DFT results

With PBE, we obtain for silver copper chloride (AgCuCl₂) in #156 (+2.4% (0001) biaxial strain) (remark: without LO-TO splitting) a highest-frequency Γ mode without LO–TO splitting of 228 1/cm. Calculations on hafnium ditelluride (HfTe₂) in #164 (-1% (0001) biaxial strain) with PBE+D3(BJ) (remark: without LO-TO splitting) yield a highest-frequency Γ mode without LO–TO splitting of 187 1/cm.